Relaxed structures from a DFT study of these cases:
- an S vacancy with added 2 H near the interface of amorphous Al2O3 on monolayer MoS2
- an S vacancy near the interface of amorphous Al2O3 on monolayer MoS2

They can include metastable forms and reference structures, such as a clean host or a free molecule. Learned potentials proposed many of the starting structures, and made any amorphous part.

A periodic cell (Al60H10Mo16O94S31, charge -2), relaxed in r2SCAN+rVV10:
211
Lattice="12.6898 0 0 0 10.9897 0 0 0 19.6064" pbc="T T T"
S 3.667 1.733 1.529
S 6.841 1.76 1.538
S 2.066 4.438 1.495
S 5.249 4.477 1.51
S 8.415 4.504 1.541
S 11.595 4.505 1.532
S 3.658 7.223 1.497
S 0.441 7.284 1.474
S 6.862 7.266 1.518
S 9.987 7.266 1.536
S 2.071 9.989 1.522
S 5.299 10.007 1.499
S 8.437 10.013 1.535
S 0.465 1.741 1.617
S 10.009 1.761 1.553
S 11.558 10.002 1.565
Mo 2.013 6.301 3.018
Mo 5.272 6.337 3.021
Mo 3.708 9.075 3.004
Mo 2.087 0.813 3.094
Mo 5.258 0.827 3.081
Mo 8.422 0.844 3.102
Mo 11.579 0.828 3.127
Mo 0.491 3.593 3.11
Mo 3.663 3.573 3.076
Mo 6.822 3.588 3.093
Mo 10.01 3.603 3.097
Mo 8.416 6.34 3.09
Mo 11.59 6.354 3.07
Mo 0.477 9.069 3.082
Mo 6.862 9.091 3.078
Mo 9.997 9.091 3.115
H 4.341 7.643 4.007
H 3.016 6.852 4.252
S 3.672 1.737 4.626
S 2.096 4.531 4.628
S 8.41 4.508 4.65
S 11.598 4.544 4.627
S 5.212 4.558 4.629
S 0.514 7.24 4.627
S 6.802 7.246 4.642
S 2.132 9.898 4.596
S 5.237 9.966 4.627
S 0.501 1.744 4.668
S 6.823 1.757 4.66
S 10.004 1.776 4.656
S 10.007 7.251 4.651
S 8.412 10.004 4.666
S 11.603 9.98 4.67
H 2.044 10.7 6.559
H 8.32 6.994 6.766
H 8.847 1.567 6.928
H 3.17 2.297 7.295
O 11.365 3.479 7.313
O 2.215 2.626 7.376
O 2.222 10.918 7.495
O 11.644 6.519 7.738
O 8.514 6.892 7.713
O 10.527 9.117 7.729
O 12.277 0.633 7.831
O 9.324 1.527 7.762
O 4.71 2.056 7.807
O 0.717 8.874 7.896
Al 11.078 1.966 8.023
O 6.678 4.556 8.033
O 3.903 4.824 8.052
O 1.073 5.322 8.065
Al 1.258 1.332 8.248
Al 12.011 4.81 8.16
Al 10.225 7.503 8.195
Al 11.975 9.866 8.237
Al 0.727 7.113 8.29
O 2.725 7.577 8.311
Al 5.278 3.617 8.39
Al 2.273 4.099 8.39
O 4.558 9.915 8.417
Al 2.467 9.372 8.455
Al 7.133 6.083 8.607
O 5.631 7.153 8.572
Al 5.177 0.621 8.682
Al 3.978 6.44 8.74
O 6.838 1.088 9.151
O 0.47 2.744 9.258
Al 5.524 8.747 9.347
Al 8.584 1.424 9.409
O 2.276 1.107 9.699
O 10.664 1.927 9.781
O 11.576 4.721 9.894
O 10.105 7.158 9.906
O 0.217 7.274 10.014
O 12.02 9.931 10.044
O 2.694 3.814 10.083
O 5.288 3.429 10.203
O 2.133 9.649 10.236
O 9.309 10.981 10.181
O 7.583 6.193 10.325
O 6.873 9.344 10.254
O 4.836 0.573 10.491
O 3.738 6.175 10.505
Al 1.69 2.504 10.624
O 8.016 2.568 10.661
Al 11.808 3.06 10.66
Al 11.527 6.303 10.742
Al 11.063 0.258 10.789
Al 3.112 0.152 10.93
Al 6.206 1.934 10.859
O 4.629 8.593 10.858
Al 0.551 8.814 10.905
Al 4.03 4.473 11.104
Al 8.201 10.068 11.13
Al 8.944 7.108 11.322
O 12.481 1.182 11.392
Al 3.417 7.572 11.607
Al 5.605 9.948 11.743
O 0.566 3.309 11.826
Al 6.836 5.6 11.803
O 9.168 8.797 11.852
O 7.031 0.172 12.012
O 2.562 1.675 12.114
Al 8.846 3.116 12.082
O 10.587 3.436 12.052
O 10.227 6.151 12.098
O 1.757 7.924 12.123
O 5.308 4.982 12.334
O 12.568 5.707 12.277
O 12.057 8.431 12.351
O 3.886 10.354 12.398
O 10.562 10.809 12.521
O 5.839 2.287 12.634
O 2.901 4.365 12.611
O 7.705 4.304 12.686
O 7.751 6.782 12.754
Al 0.691 1.612 12.867
Al 1.032 4.457 13.107
Al 10.961 4.877 13.088
Al 0.474 7.17 13.146
Al 10.546 9.103 13.054
O 8.791 1.797 13.219
O 6.199 9.017 13.176
O 4.025 7.148 13.26
Al 7.058 1.244 13.629
Al 3.2 2.71 13.631
O 1.355 0.043 13.685
Al 10.299 1.059 13.715
Al 6.046 3.814 13.741
Al 3.098 10.803 13.842
Al 3.467 5.585 13.974
O 11.981 1.561 14.098
O 1.469 2.862 14.142
Al 8.127 5.696 14.102
O 1.61 5.876 14.137
Al 4.915 8.376 14.166
O 12.198 4.351 14.332
O 9.645 4.747 14.312
O 4.291 3.896 14.543
O 9.459 8.621 14.484
O 3.722 1.261 14.623
O 12.144 7.152 14.69
O 6.851 2.602 14.834
O 6.569 5.246 14.794
Al 7.494 9.139 14.766
O 6.949 10.894 14.812
O 3.657 9.487 14.901
O 11.68 9.76 14.912
Al 0.252 10.945 15.052
O 9.767 0.449 15.232
Al 12.585 2.822 15.403
O 6.034 8.258 15.505
Al 0.048 5.636 15.69
O 3.766 6.011 15.706
O 8.467 6.534 15.725
Al 10.103 7.139 15.798
Al 12.551 8.373 16.006
Al 10.047 9.815 16.038
Al 9.887 4.344 16.054
O 1.18 9.589 16.064
O 0.52 1.268 16.24
O 10.799 2.823 16.258
Al 4.088 1.401 16.373
Al 4.268 4.418 16.438
O 10.996 5.675 16.4
O 8.262 9.617 16.432
O 0.66 4.109 16.521
Al 2.889 9.525 16.49
Al 6.979 2.74 16.603
Al 7.053 5.48 16.58
Al 7.072 0.007 16.665
Al 9.843 1.399 16.711
O 0.99 6.966 16.663
O 3.303 2.916 16.777
O 8.305 4.113 16.782
O 10.907 8.351 16.78
O 5.733 1.292 16.873
O 5.852 4.079 17.028
Al 2.706 6.642 17.004
O 3.009 0.178 17.173
O 8.149 1.435 17.157
Al 5.582 8.078 17.2
O 3.653 8.158 17.314
O 10.581 10.985 17.484
Al 1.97 3.736 17.613
Al 1.37 0.764 17.68
O 6.303 6.63 17.657
O 5.97 9.772 17.715
O 2.955 5.144 17.874
H 11.346 10.816 18.071
H 5.603 10.134 18.534
O 0.362 10.661 18.531
O 1.505 2.32 18.573
H 0.599 10.251 19.368
H 1.052 2.301 19.452

A periodic cell (Al60H10Mo16O94S31, charge -2), relaxed in r2SCAN+rVV10:
211
Lattice="12.6898 0 0 0 10.9897 0 0 0 19.6064" pbc="T T T"
S 3.663 1.714 1.526
S 6.837 1.72 1.536
S 5.25 4.415 1.489
S 2.068 4.463 1.514
S 8.414 4.484 1.541
S 11.594 4.488 1.533
S 3.69 7.204 1.493
S 9.989 7.246 1.54
S 0.443 7.257 1.486
S 6.866 7.253 1.507
S 2.052 9.973 1.519
S 5.283 9.982 1.496
S 8.414 9.982 1.546
S 0.458 1.742 1.613
S 9.996 1.743 1.552
S 11.533 9.992 1.552
Mo 5.294 6.248 3.04
Mo 2.037 6.354 2.995
Mo 3.677 9.057 2.999
Mo 2.077 0.808 3.086
Mo 5.25 0.794 3.081
Mo 8.41 0.818 3.104
Mo 11.569 0.817 3.122
Mo 6.826 3.547 3.091
Mo 0.494 3.591 3.109
Mo 3.67 3.554 3.075
Mo 10.007 3.584 3.098
Mo 8.412 6.321 3.091
Mo 11.59 6.332 3.074
Mo 0.441 9.06 3.067
Mo 6.829 9.063 3.091
Mo 9.986 9.074 3.115
H 2.985 7.606 3.988
H 4.262 6.751 4.271
S 3.666 1.716 4.624
S 5.235 4.473 4.638
S 8.41 4.485 4.65
S 11.599 4.525 4.63
S 2.116 4.576 4.614
S 0.517 7.232 4.628
S 6.797 7.22 4.644
S 2.098 9.916 4.583
S 5.2 9.909 4.638
S 0.497 1.74 4.664
S 6.816 1.719 4.66
S 9.995 1.755 4.655
S 10.003 7.232 4.653
S 8.398 9.978 4.669
S 11.589 9.972 4.665
H 2.047 10.704 6.557
H 8.323 6.999 6.766
H 8.85 1.56 6.928
H 3.169 2.301 7.29
O 11.364 3.482 7.315
O 2.215 2.631 7.373
O 2.224 10.921 7.493
O 11.645 6.522 7.739
O 8.515 6.897 7.714
O 10.529 9.121 7.729
O 12.278 0.637 7.831
O 9.325 1.529 7.764
O 4.712 2.06 7.805
O 0.718 8.878 7.896
Al 11.079 1.969 8.024
O 6.679 4.561 8.031
O 3.904 4.828 8.051
O 1.074 5.326 8.066
Al 1.259 1.336 8.247
Al 12.012 4.813 8.161
Al 10.226 7.507 8.196
Al 11.976 9.87 8.238
Al 0.728 7.116 8.29
O 2.725 7.581 8.311
Al 5.279 3.621 8.39
Al 2.275 4.103 8.387
O 4.557 9.919 8.418
Al 2.469 9.377 8.455
Al 7.133 6.088 8.607
O 5.632 7.157 8.572
Al 5.178 0.625 8.681
Al 3.978 6.444 8.74
O 6.838 1.091 9.151
O 0.47 2.748 9.257
Al 5.524 8.752 9.347
Al 8.585 1.427 9.41
O 2.276 1.111 9.698
O 10.664 1.931 9.782
O 11.577 4.725 9.895
O 10.106 7.162 9.906
O 0.218 7.279 10.015
O 12.021 9.935 10.045
O 2.695 3.817 10.081
O 5.29 3.434 10.203
O 2.134 9.653 10.236
O 9.31 10.985 10.182
O 7.583 6.196 10.325
O 6.873 9.348 10.255
O 4.837 0.578 10.491
O 3.739 6.179 10.505
Al 1.691 2.508 10.623
O 8.017 2.571 10.662
Al 11.809 3.063 10.661
Al 11.528 6.306 10.743
Al 11.063 0.262 10.79
Al 3.112 0.156 10.93
Al 6.206 1.937 10.859
O 4.63 8.597 10.859
Al 0.552 8.818 10.906
Al 4.03 4.477 11.103
Al 8.201 10.071 11.13
Al 8.945 7.111 11.322
O 12.481 1.187 11.393
Al 3.418 7.576 11.607
Al 5.605 9.952 11.744
O 0.568 3.314 11.825
Al 6.837 5.604 11.802
O 9.168 8.801 11.853
O 7.031 0.176 12.012
O 2.562 1.679 12.114
Al 8.847 3.119 12.082
O 10.587 3.44 12.053
O 10.228 6.156 12.098
O 1.758 7.928 12.123
O 5.309 4.986 12.334
O 12.569 5.711 12.278
O 12.058 8.435 12.351
O 3.886 10.358 12.398
O 10.563 10.812 12.522
O 5.84 2.291 12.634
O 2.901 4.37 12.611
O 7.706 4.308 12.685
O 7.751 6.786 12.753
Al 0.692 1.617 12.867
Al 1.033 4.461 13.107
Al 10.961 4.88 13.088
Al 0.476 7.174 13.147
Al 10.547 9.107 13.054
O 8.792 1.8 13.219
O 6.199 9.021 13.177
O 4.026 7.152 13.26
Al 7.058 1.248 13.629
Al 3.201 2.714 13.631
O 1.356 0.047 13.686
Al 10.3 1.063 13.716
Al 6.046 3.818 13.741
Al 3.099 10.808 13.842
Al 3.468 5.589 13.974
O 11.982 1.566 14.099
O 1.47 2.866 14.141
Al 8.128 5.7 14.102
O 1.611 5.88 14.138
Al 4.916 8.38 14.167
O 12.199 4.355 14.332
O 9.645 4.751 14.312
O 4.292 3.9 14.543
O 9.46 8.625 14.484
O 3.723 1.265 14.623
O 12.145 7.157 14.69
O 6.851 2.606 14.834
O 6.57 5.251 14.794
Al 7.495 9.143 14.767
O 6.95 10.899 14.812
O 3.658 9.491 14.902
O 11.682 9.765 14.915
Al 0.254 10.95 15.054
O 9.768 0.453 15.233
Al 12.586 2.826 15.404
O 6.035 8.263 15.506
Al 0.048 5.641 15.691
O 3.767 6.016 15.706
O 8.468 6.539 15.725
Al 10.103 7.144 15.798
Al 12.552 8.378 16.006
Al 10.049 9.819 16.04
Al 9.888 4.348 16.054
O 1.182 9.594 16.066
O 0.522 1.273 16.241
O 10.8 2.828 16.259
Al 4.089 1.406 16.374
Al 4.269 4.423 16.438
O 10.996 5.68 16.4
O 8.264 9.621 16.433
O 0.661 4.114 16.522
Al 2.89 9.53 16.491
Al 6.98 2.744 16.603
Al 7.054 5.485 16.58
Al 7.073 0.012 16.666
Al 9.844 1.404 16.712
O 0.991 6.971 16.663
O 3.304 2.921 16.777
O 8.306 4.117 16.782
O 10.908 8.356 16.781
O 5.734 1.297 16.873
O 5.853 4.084 17.027
Al 2.707 6.647 17.004
O 3.011 0.184 17.174
O 8.15 1.44 17.157
Al 5.583 8.082 17.202
O 3.654 8.163 17.315
O 10.581 0 17.486
Al 1.971 3.741 17.613
Al 1.372 0.771 17.682
O 6.304 6.633 17.658
O 5.972 9.776 17.716
O 2.957 5.149 17.874
H 11.347 10.822 18.073
H 5.607 10.135 18.538
O 0.363 10.669 18.533
O 1.508 2.328 18.575
H 0.603 10.261 19.371
H 1.052 2.309 19.452

A periodic cell (Al60H10Mo16O94S31, charge -1, net moment 1 μB), relaxed in r2SCAN+rVV10:
211
Lattice="12.6898 0 0 0 10.9897 0 0 0 19.6064" pbc="T T T"
S 3.615 1.721 1.546
S 6.785 1.746 1.544
S 2.01 4.41 1.518
S 5.188 4.473 1.528
S 8.356 4.479 1.543
S 11.54 4.468 1.53
S 0.396 7.244 1.472
S 3.614 7.202 1.51
S 6.803 7.235 1.515
S 9.934 7.238 1.53
S 2.046 9.952 1.534
S 5.24 9.995 1.502
S 8.389 9.991 1.531
S 0.417 1.712 1.611
S 9.958 1.733 1.552
S 11.518 9.97 1.563
Mo 1.962 6.267 3.016
Mo 3.699 9.037 3.032
Mo 2.039 0.789 3.1
Mo 5.207 0.811 3.094
Mo 8.368 0.822 3.101
Mo 11.531 0.799 3.125
Mo 0.433 3.559 3.117
Mo 3.597 3.561 3.099
Mo 6.767 3.574 3.103
Mo 9.953 3.574 3.097
Mo 5.217 6.343 3.05
Mo 8.363 6.315 3.091
Mo 11.536 6.319 3.063
Mo 0.434 9.026 3.08
Mo 6.809 9.074 3.076
Mo 9.95 9.061 3.108
H 4.324 7.657 4.067
H 2.947 6.799 4.277
S 3.618 1.716 4.642
S 2.023 4.504 4.642
S 5.161 4.539 4.643
S 11.536 4.513 4.629
S 0.454 7.202 4.62
S 6.767 7.24 4.648
S 9.959 7.223 4.644
S 2.082 9.871 4.588
S 5.212 9.954 4.645
S 0.448 1.712 4.673
S 6.775 1.74 4.663
S 9.949 1.746 4.656
S 8.36 4.486 4.657
S 11.557 9.949 4.663
S 8.369 9.98 4.662
H 2.036 10.66 6.548
H 8.327 6.984 6.759
H 9.013 1.838 7.008
H 3.199 2.323 7.294
O 11.372 3.504 7.329
O 2.233 2.632 7.357
O 2.28 10.906 7.458
O 11.649 6.579 7.692
O 8.514 6.893 7.707
O 10.538 9.148 7.666
O 12.337 0.639 7.828
O 9.43 1.605 7.845
O 4.713 2.036 7.781
O 0.749 8.892 7.859
O 6.648 4.551 8.018
Al 11.211 2.01 8.133
O 3.857 4.788 8.1
Al 12 4.885 8.105
O 1.069 5.338 8.055
Al 1.328 1.31 8.22
Al 10.225 7.548 8.177
Al 11.994 9.87 8.209
Al 0.764 7.138 8.282
O 2.732 7.569 8.299
Al 5.25 3.602 8.393
O 4.553 9.886 8.429
Al 2.202 4.059 8.46
Al 2.513 9.371 8.452
Al 7.127 6.072 8.6
O 5.619 7.132 8.581
Al 5.157 0.605 8.681
Al 3.961 6.414 8.756
O 6.827 1.064 9.122
O 0.497 2.763 9.219
Al 8.545 1.394 9.391
Al 5.534 8.725 9.366
O 2.351 1.099 9.663
O 11.573 4.826 9.844
O 10.848 1.926 9.901
O 10.108 7.22 9.889
O 0.246 7.306 9.998
O 12.02 9.9 10
O 2.636 3.766 10.149
O 9.361 0.031 10.166
O 5.26 3.39 10.194
O 6.899 9.339 10.243
O 2.167 9.643 10.228
O 7.605 6.192 10.306
O 4.86 0.541 10.498
O 3.709 6.162 10.518
Al 1.628 2.393 10.644
O 8.022 2.566 10.63
Al 11.797 3.256 10.645
Al 11.535 6.396 10.739
Al 11.206 0.284 10.799
Al 3.129 0.139 10.943
Al 6.203 1.921 10.853
O 4.66 8.565 10.888
Al 0.58 8.846 10.896
Al 4.002 4.452 11.105
Al 8.239 10.092 11.095
Al 8.944 7.144 11.31
O 0.127 0.938 11.381
Al 3.428 7.557 11.632
Al 5.635 9.946 11.746
O 0.504 3.251 11.831
Al 6.845 5.608 11.778
O 9.181 8.83 11.85
O 7.062 0.173 11.996
O 10.572 3.519 12.014
O 2.615 1.671 12.133
Al 8.851 3.121 12.052
O 10.243 6.216 12.091
O 1.769 7.933 12.135
O 12.577 5.705 12.246
O 5.324 4.968 12.29
O 12.061 8.424 12.316
O 3.912 10.345 12.418
O 10.637 10.838 12.496
O 5.873 2.28 12.623
O 2.882 4.384 12.635
O 7.717 4.312 12.671
O 7.749 6.795 12.733
Al 0.75 1.549 12.901
Al 10.567 9.125 13.038
Al 1.012 4.436 13.09
Al 10.958 4.928 13.08
Al 0.469 7.172 13.131
O 8.826 1.807 13.197
O 6.218 9.02 13.184
O 4.021 7.134 13.312
Al 7.09 1.246 13.618
Al 3.215 2.706 13.615
Al 10.325 1.058 13.708
Al 6.091 3.817 13.691
O 1.417 0.037 13.768
Al 3.154 10.821 13.871
Al 3.401 5.596 14.011
O 12.006 1.558 14.079
O 1.486 2.858 14.133
Al 8.126 5.725 14.095
O 1.568 5.882 14.14
Al 4.927 8.392 14.169
O 12.193 4.347 14.305
O 9.651 4.789 14.302
O 4.342 3.887 14.49
O 9.468 8.651 14.466
O 3.751 1.291 14.653
O 12.101 7.149 14.666
O 6.887 2.616 14.819
O 6.572 5.253 14.795
Al 7.506 9.14 14.759
O 6.96 10.903 14.803
O 3.683 9.499 14.932
O 11.708 9.754 14.896
Al 0.276 10.935 15.09
O 9.782 0.438 15.215
Al 12.604 2.826 15.385
O 6.045 8.244 15.502
Al 0.068 5.638 15.666
O 8.482 6.566 15.708
O 3.665 5.887 15.798
Al 10.144 7.128 15.757
Al 9.922 4.343 16.032
Al 12.554 8.372 15.995
Al 10.046 9.802 16.025
O 1.176 9.604 16.131
O 10.817 2.816 16.229
O 0.518 1.281 16.25
Al 4.412 4.342 16.27
Al 4.095 1.431 16.408
O 11.02 5.668 16.396
O 8.262 9.623 16.43
O 0.689 4.111 16.481
Al 2.895 9.528 16.51
Al 7.033 2.75 16.587
Al 7.106 5.506 16.583
O 0.977 6.992 16.623
Al 7.081 0.018 16.651
Al 9.867 1.393 16.69
O 3.358 3.001 16.81
O 8.348 4.129 16.772
O 10.909 8.349 16.765
O 5.751 1.316 16.877
O 5.916 4.088 17.037
O 8.175 1.438 17.144
Al 2.658 6.622 17.105
O 3.017 0.2 17.194
Al 5.588 8.076 17.195
O 3.656 8.143 17.317
O 10.593 10.979 17.471
Al 1.982 3.813 17.626
Al 1.371 0.791 17.688
O 6.337 6.643 17.665
O 5.962 9.784 17.694
H 11.356 10.818 18.062
O 2.687 5.272 18.167
H 5.525 10.186 18.456
O 1.535 2.357 18.563
O 0.35 10.742 18.59
H 1.051 2.356 19.416
H 0.626 10.225 19.35

A periodic cell (Al60H10Mo16O94S31), relaxed in r2SCAN+rVV10:
211
Lattice="12.6898 0 0 0 10.9897 0 0 0 19.6064" pbc="T T T"
S 3.631 1.61 1.534
S 6.792 1.578 1.521
S 9.967 1.61 1.53
S 5.216 4.295 1.475
S 8.393 4.342 1.508
S 11.581 4.359 1.525
S 0.459 7.098 1.473
S 3.648 7.09 1.503
S 6.84 7.119 1.474
S 9.977 7.114 1.505
S 5.188 9.83 1.522
S 8.37 9.848 1.522
S 2.061 9.871 1.501
S 11.514 9.871 1.519
S 0.439 1.649 1.607
S 2.041 4.385 1.552
Mo 5.281 6.131 3.007
Mo 0.437 8.944 3.03
Mo 2.045 0.701 3.091
Mo 5.204 0.67 3.086
Mo 8.376 0.682 3.083
Mo 11.546 0.698 3.098
Mo 6.801 3.418 3.066
Mo 0.468 3.487 3.128
Mo 3.646 3.454 3.087
Mo 9.981 3.451 3.077
Mo 8.395 6.184 3.054
Mo 11.569 6.207 3.059
Mo 2.035 6.285 3.051
Mo 3.55 8.896 3.053
Mo 6.789 8.91 3.074
Mo 9.961 8.938 3.08
H 2.886 7.546 4.128
H 4.331 6.645 4.301
S 3.634 1.611 4.638
S 6.791 1.594 4.643
S 9.962 1.62 4.636
S 5.233 4.359 4.623
S 8.386 4.354 4.625
S 11.553 4.405 4.63
S 2.091 4.467 4.631
S 0.457 7.145 4.62
S 6.792 7.076 4.611
S 9.973 7.104 4.62
S 2.005 9.821 4.596
S 5.155 9.777 4.614
S 8.367 9.839 4.642
S 11.559 9.845 4.63
S 0.456 1.626 4.662
H 1.918 10.645 6.584
H 8.331 6.982 6.76
H 9.044 2.06 7.084
H 3.209 2.351 7.299
O 2.237 2.658 7.345
O 11.366 3.541 7.331
O 2.273 10.926 7.44
O 10.541 9.174 7.645
O 11.646 6.612 7.682
O 8.514 6.913 7.709
O 12.341 0.667 7.824
O 4.709 2.062 7.773
O 0.749 8.923 7.849
O 9.447 1.679 7.87
O 6.64 4.58 8.009
O 1.067 5.367 8.048
O 3.849 4.812 8.101
Al 11.997 4.923 8.111
Al 1.336 1.336 8.217
Al 11.247 2.057 8.175
Al 10.223 7.58 8.179
Al 11.991 9.898 8.21
Al 0.769 7.171 8.287
O 2.73 7.597 8.295
Al 5.244 3.628 8.398
O 4.54 9.915 8.433
Al 2.192 4.079 8.465
Al 2.523 9.401 8.46
Al 7.12 6.097 8.606
O 5.613 7.159 8.583
Al 5.149 0.636 8.691
Al 3.954 6.438 8.763
O 6.819 1.1 9.122
O 0.492 2.787 9.198
Al 8.534 1.429 9.396
Al 5.527 8.752 9.372
O 2.36 1.128 9.655
O 11.569 4.869 9.847
O 10.878 1.958 9.94
O 10.103 7.259 9.889
O 0.245 7.341 9.996
O 12.015 9.927 9.997
O 9.361 0.07 10.161
O 5.249 3.414 10.195
O 2.619 3.786 10.154
O 6.893 9.373 10.241
O 2.165 9.673 10.229
O 7.6 6.219 10.31
O 4.855 0.568 10.505
O 3.697 6.188 10.521
Al 1.609 2.405 10.645
O 8.015 2.601 10.637
Al 11.775 3.318 10.673
Al 11.531 6.444 10.747
Al 11.221 0.314 10.81
Al 6.197 1.95 10.862
O 4.657 8.59 10.896
Al 0.58 8.881 10.899
Al 3.124 0.168 10.951
Al 3.988 4.476 11.108
Al 8.234 10.132 11.087
Al 8.933 7.179 11.311
O 0.167 0.931 11.389
Al 3.425 7.582 11.64
O 0.488 3.268 11.833
Al 6.836 5.641 11.783
O 9.169 8.866 11.846
Al 5.631 9.976 11.753
O 7.057 0.207 11.998
O 10.555 3.572 12.026
O 2.611 1.696 12.14
Al 8.839 3.156 12.062
O 10.24 6.267 12.097
O 1.765 7.966 12.138
O 12.572 5.735 12.246
O 5.316 4.996 12.288
O 12.054 8.452 12.31
O 3.908 10.372 12.427
O 10.641 10.866 12.499
O 5.867 2.311 12.629
O 2.872 4.413 12.639
O 7.708 4.348 12.683
O 7.739 6.83 12.736
Al 0.757 1.566 12.913
Al 10.554 9.148 13.022
Al 1.003 4.462 13.09
Al 10.947 4.978 13.091
Al 0.465 7.203 13.13
O 8.824 1.838 13.204
O 6.21 9.054 13.195
O 4.014 7.159 13.323
Al 7.085 1.279 13.623
Al 3.211 2.736 13.617
Al 10.323 1.087 13.711
Al 6.088 3.851 13.692
O 1.419 0.063 13.803
Al 3.155 10.852 13.883
Al 3.387 5.625 14.021
O 12.007 1.582 14.087
O 1.48 2.888 14.136
Al 8.112 5.769 14.105
O 1.558 5.911 14.146
Al 4.917 8.421 14.176
O 12.184 4.382 14.305
O 9.643 4.844 14.312
O 4.338 3.919 14.488
O 9.475 8.686 14.47
O 3.75 1.325 14.664
O 12.1 7.189 14.665
O 6.882 2.652 14.825
O 6.56 5.29 14.808
Al 7.497 9.174 14.764
O 6.957 10.938 14.809
O 3.661 9.519 14.943
O 11.723 9.788 14.917
Al 0.262 0.003 15.11
O 9.786 0.469 15.221
Al 12.601 2.87 15.387
O 6.036 8.275 15.51
Al 0.068 5.681 15.662
O 8.47 6.613 15.719
O 3.65 5.905 15.819
Al 10.136 7.167 15.763
Al 9.921 4.386 16.036
Al 12.548 8.415 15.99
Al 10.045 9.836 16.028
O 10.814 2.858 16.228
O 1.148 9.675 16.241
O 0.514 1.335 16.265
Al 4.43 4.369 16.256
Al 4.095 1.472 16.417
O 11.02 5.712 16.401
O 8.261 9.658 16.436
O 0.688 4.154 16.479
Al 2.891 9.562 16.526
Al 7.035 2.79 16.592
Al 7.105 5.549 16.596
O 0.978 7.044 16.619
Al 7.081 0.056 16.653
Al 9.863 1.438 16.686
O 3.365 3.048 16.823
O 8.35 4.171 16.782
O 10.908 8.386 16.776
O 5.751 1.354 16.89
O 8.175 1.477 17.149
O 5.92 4.126 17.054
Al 2.649 6.652 17.121
O 3.026 0.236 17.212
Al 5.585 8.113 17.203
O 3.651 8.176 17.338
O 10.594 0.041 17.483
Al 1.977 3.854 17.625
Al 1.371 0.811 17.688
O 6.336 6.684 17.687
O 5.963 9.824 17.699
H 11.347 10.913 18.088
O 2.63 5.323 18.212
H 5.461 10.259 18.399
O 1.529 2.389 18.561
O 0.384 10.861 18.748
H 0.501 9.919 18.876
H 1.048 2.389 19.409
